LAK on r²SCAN geometries gives an In atom (neighbours O at 2.06, 2.07, 2.14, 2.14 and 2.20 Å; nearest metal Zn at 2.94 Å; 4.93 Å from the defect) at an O vacancy (charge +1; the missing O was bonded to 1 In and 3 Zn; nearest metals In at 1.8 Å, Zn at 2.2 Å, Zn at 2.4 Å, Zn at 2.5 Å and Ga at 3.5 Å) in InGaZnO4 (amorphous, quench rate = 270 K/ps) (remark: not checked against measurements; a learned potential made the glass; it may ionize in a larger cell; the isotropic part lacks core polarization; this form is never the stable one in HSE06) a ¹¹⁵In isotropic hyperfine coupling constant of 89.0 MHz, a ¹¹⁵In HFCC (smallest-magnitude principal component) of 86.0 MHz, a principal hyperfine parameter Aii of ¹¹⁵In (second largest in magnitude) of 87.0 MHz and a principal value of A(¹¹⁵In) with the largest magnitude of 93.0 MHz.